Formula  Space group  System  measured  Method  Result
zinc blende SiGe  -  -  Si0.5Ge0.5 (alloy, amorphous): optical gap 1.45 eV (film, hydrogenated a-Si,Ge:H, about 50 at.% Ge, glow discharge, Tauc plot)  GLLB-SC  calculated energy gap 1.0 eV
rhombohedral Ge1 O12 Si1 Sn2 Zn4  R3  -  -  PBE  calculated energy gap 1.5 eV
cubic Al3 Cu1 Sc4  Im-3m  -  -  PBE  heat of formation -0.4 eV atom⁻¹
(100) tetragonal C2 Ge1 Si3 surface  I-4m2  9.8 Å film  -  PBEsol  specific surface energy 1.2 J/m2